formula  space group  theory  result
F7 K3 Sn1  Cm  r²SCAN  K 3p electron count per atom (filled states) 6.0; occupied K 3p band center relative to the valence band maximum -10.10 eV; Sn 5s electron count per atom (filled states) 0.6; occupied Sn 5s band center relative to the valence band maximum -5.80 eV; Sn 5p electron count per atom (filled states) 0.7; occupied Sn 5p band center relative to the valence band maximum -3.52 eV
F12 Hg1 Sb2  P-1  r²SCAN+SOC  valence-band spin splitting Δv 0.00 meV; spin-splitting parameter α of the valence band 0.00 eV Å; CB spin splitting 0.00 meV; spin-splitting coefficient α for conduction electrons 0.00 eV Å
Au1 Ca1 Sc1 Se3  P21/m  r²SCAN  elastic stiffness C11 79.8 GPa; elastic stiffness C12 32.5 GPa; elastic stiffness C13 49.1 GPa; elastic stiffness C22 118 GPa; elastic stiffness C23 38.6 GPa; elastic stiffness C33 71.1 GPa
Ba1 Ga2 Mg1 Zn2  P-3m1  r²SCAN  E_form -0.3 eV atom⁻¹